r²SCAN gives the (111) facet of nickel sulfide NiS in No. 84 (spin-unpolarized) a surface energy of 0.90 J/m2.
r²SCAN gives the (110) surface of ZnIn2SnP4 in I-42m a surface energy of 0.76 J/m2.
r²SCAN gives the (0001) facet of calcium zirconium nitride CaZr$_{2}$N$_{3}$ in No. 164 a surface energy of 1.79 J/m2.
r²SCAN gives intermetallic La$_{4}$MgNi(210) in No. 216 (spin-unpolarized) a surface energy of 0.88 J/m2.